Calculated properties

## Al₂GaN₄Sc (Pm), +4.5% (010) biaxial strain
r2SCAN results
mean electron effective mass: 0.31 electron masses

## GaLiMg₆O₈ (P4/mmm)
MS2 results
mean electron effective mass: 0.42 electron masses

## Al₄As₄In₃P₃ (R3m), -1.6% (0001) biaxial strain
PBEsol results
remark: doubtful
mean electron effective mass: 0.34 electron masses

## MgV2O6 (C2/m), at 10 GPa
PBE results
mean electron effective mass: 2.18 electron masses

## MgO₃Ti (C2/c)
LAK results
remark: doubtful
mean electron effective mass: 3.21 electron masses

## SnPtS2Se2, sheet
r2SCAN results
mean electron effective mass: 0.47 electron masses

## Br₃Cu₆N (Fm-3m)
PBE+D4 results
mean electron effective mass: 0.29 electron masses

## O₃PbZr (P4mm), +2.4% (100) biaxial strain
r2SCAN results
mean electron effective mass: 0.35 electron masses

## In₂N₅Sc₃ (I4/mmm), +1.5% (110) biaxial strain
PBEsol results
remark: doubtful: the gap is so narrow that the bands may be inverted
mean electron effective mass: 0.24 electron masses

## Al₂SSe (Pmn2₁)
PBE results
remark: doubtful
mean electron effective mass: 1.43 electron masses

## hexagonal BaCl₂, -1.5% axial strain in the [11-20] direction
PBEsol results
mean electron effective mass: 0.59 electron masses

## hexagonal La2O3 (P-3m1), -1% biaxial strain in the (0001) plane
PBEsol results
remark: doubtful
mean electron effective mass: 1.32 electron masses

## Al₄AsPSb₂ (Pm)
PBEsol+D3(BJ) results
remark: doubtful
mean electron effective mass: 0.34 electron masses

## ZnCd2WN4 (Pc), +0.75% biaxial strain in the (001) plane
r2SCAN results
mean electron effective mass: 0.75 electron masses

## InAl2P2As (P3m1)
r2SCAN results
mean electron effective mass: 0.35 electron masses

## LaO₄Ta (Cmc2₁), [100], [010] shear strain component = +1.5%
PBEsol results
mean electron effective mass: 1.48 electron masses